{"compound": "Cl at the Σ3 (111)[1-10] symmetric tilt grain boundary in bcc W", "system": "interstitial, 2.87 solute atoms per nm²", "method": "r2SCAN + Landauer transport", "remark": "this method missed its lab check on pure metals' clean boundaries; the solute changed the boundary's structure; the functionals differ widely on the added resistance; may not be converged; the boundary changed form in its last relaxation", "increase in resistance-area product over the clean boundary [fΩ m²]": -0.21, "RA [fΩ m²]": 1.26, "1 − T̄ (T̄ = mean electron transmission probability) [%]": 51.5, "area-normalised Landauer conductance, G/A [×10¹⁵ S/m²]": 0.4098}